{"formula": "amorphous InGaZnO4", "case": "O atom (bonded to 1 In, 1 Ga and 2 Zn; 3.27 Å from the defect) at interstitial H (charge -1; as H on metal; nearest metals Zn at 1.6 Å, Ga at 1.9 Å, Zn at 2.7 Å, Zn at 3.0 Å and Zn at 3.6 Å)", "xc": "r²SCAN", "remark": "not checked against measurements; a learned potential made the glass; usually not the lowest form at this charge; without the cell's charged background, about 0.2 eV higher per unit of positive charge; with the core hole its sign may differ", "initial-state O 1s core-level binding energy shift relative to the O average in the defect-free film [eV]": 0.43, "initial-state O 1s core-level binding energy shift relative to the same atom in the defect-free structure [eV]": -0.15}